Computed values

formula & symmetry & case & functional & bond length C-Ta (at the defect) [Å] \\
\hline
polar orthorhombic HfO2 & Pca21 & C_O-Ta_Hf complex, charge state -3, 4-fold coordinated O site, C1 symmetry & RPBE at r2SCAN's lattice & 1.978 \\
HfZrO4 & Pc & C_O-Ta_Hf complex, polar orthorhombic phase, alternating Hf and Zr (001) planes, -3 charge state, 4-fold coordinated O site, C1 symmetry & HSE06 at r2SCAN's lattice & 1.972 \\